formula & system & method & remark & result \\
\hline
m-zirconium dioxide & pair made of a Cl-for-O substitution and a N-for-O substitution, lowest formation energy configuration for each q & DD-r2SCAN & not checked against measurements & V_rel (q = 0) 4.3 Å^3; dE_f/dε for biaxial strain in the (001) plane, tension positive, q = 0 -267 meV/%; dE_f/dε (uniaxial stress ∥ [100], tensile ε > 0, q = 0) -16 meV/% \\
amorphous SiO2 with 4.1 OH per nm² & reaction O-H* + Ru(EtCp)2 → O-Ru(EtCp)* + EtCpH (Ru(EtCp)2 = bis(ethylcyclopentadienyl)ruthenium) at a full inhibitor layer of (dimethylamino)trimethylsilane (bound by SiMe3(NMe2) + H* → SiC3H9* + C2H7N; 2.8 per nm²), 1.45 nm² cell & r2SCAN+rVV10 & an unconfirmed saddle; one patch of a glass that a learned potential made; the slab has a lower form & q_B(reacting O, TS) from Bader charge analysis -1.44 e; q_B(reacting H, TS) from Bader charge analysis 0.40 e; q_B(reacting Ru, TS) from Bader charge analysis 0.78 e; q_B(reacting C, TS) from Bader charge analysis -0.19 e \\
amorphous In-Ga-Zn oxide (In:Ga:Zn = 2:1:3) & Ga atom (bonded to 4 O at 1.84 to 1.86 Å), defect-free, quenched sample 2 & r2SCAN with semicore states & such values missed their lab check; a learned potential made the glass & C_Q (e²qQ/h) of ⁷¹Ga -9.1 MHz \\
AlI3 adsorbed on the Al/Rh-terminated RhAl(110) surface & - & detailed balance with unit sticking on rev-vdW-DF2 & this method missed its lab check on binding energies; some starts fell apart, so it may be short-lived & lg(k_des/s⁻¹) at T = 200 °C -14.8; lg(k_des/s⁻¹) at T = 300 °C -9.3; lg(k_des/s⁻¹) at T = 400 °C -5.5 \\